First-principles data

| Formula | System | Theory | Remark | Mean QTAIM charge of the cations in cation plane 1 [e] | Mean QTAIM charge of the cations in cation plane 2 [e] | Mean QTAIM charge of the cations in cation plane 3 [e] | Mean QTAIM charge of the cations in cation plane 4 [e] | Mean QTAIM charge of the cations in cation plane 5 [e] | Mean QTAIM charge of the cations in cation plane 6 [e] |
|---|---|---|---|---|---|---|---|---|---|
| a shorted capacitor of tetragonal (P4mm) PbZr0.5Ti0.5O3 (001) between Rh(001) electrodes | 16 cation planes thick, ending in (Zr,Ti)O2 below and PbO above, ordered alloy, fcc Rh strained to fit the film, single domain, polarized away from the top interface, planes counted from the interface that the polarization points away from | r2SCAN+rVV10 | not checked against measurements; the electrode is strained by up to 6.0%; an interface reacted | 1.28 | 2.43 | 1.39 | 2.46 | 1.40 | 2.46 |